DFT results

formula  symmetry  functional  remark  result
LaScAl2O6  R32  LDA  without LO-TO splitting  maximum zone-center phonon frequency (no LO-TO splitting) 783 cm⁻¹
Co3GaN  Pm-3m  PET-OMat-S (machine-learned potential)  -  longitudinal wave velocity of the polycrystalline aggregate 6.038 km/s; isotropic aggregate VS 3.200 km/s; Debye temperature (elastic) 485.6 K